Formula & System & Theory & Remark & Result \\
\hline
Pca2₁ ZrO2 with 6.25% Lu on cation sites, compensated by vacancies on 1.56% of O sites & film orientation (001), biaxial strain -2%, one Zr30Lu2O63 SQS, switching path: uniform, via Pbcm, oxygen through the cation planes & r2SCAN & the same calculation in r2SCAN+rVV10 missed its lab check; real films switch at far lower fields & intrinsic coercive field from the path's steepest slope (forward) 18.2 MV/cm; intrinsic coercive field from the path's steepest slope (backward) 16.9 MV/cm \\
reactant complex of the gas-phase abstraction WH2Cp2 + CF3 → WHCp2 + CHF3 & doublet spin state & ωB97M-V//ωB97X-D3(BJ) & not checked against measurements; strong spin-orbit coupling is left out & enthalpy at 298 K relative to the separated reactants -45.4 kJ/mol \\
monoclinic hafnium oxide & complex of an interstitial H atom and a substitutional W impurity at the Hf site, total magnetic moment 2 μB for q = +1 and 1 μB for q = 0, metastable configuration at q = +1 & HISS + one-dimensional multiphonon theory with HSE06 coupling & the carrier changes its orbital on the way; one vibration describes it poorly; the host also self-traps holes; such values missed their lab check badly, and real capture can be far faster & direct multiphonon capture cross-section at 300 K (hole capture at charge 0) 8e-18 cm² \\
the reaction AlH(CH3)2* → Al(CH3)2* + H* on Al/Ni-terminated NiAl(110) precovered with 7.5 Cl per nm² & 0.94 nm² cell & harmonic transition-state theory on rev-vdW-DF2 & this method missed its lab check on clean surfaces' barriers; the saddle has no imaginary mode on a rigid slab; the saddle is mainly another motion than the bond's breaking & log10 of the reaction probability per collision from the gas (300 °C, if the layer doesn't block it) 0.0 \\